Task: estimate the DFT-PBEsol result for diffusion of the pair of substitutional Al and a vacancy on Ti sites along the (011) twin boundary in C54 TiSi2 (a shortest, c longest) (remark: not checked against measurements).
Answer: defect segregation energy with respect to bulk TiSi2 (negative = bound) -0.92 eV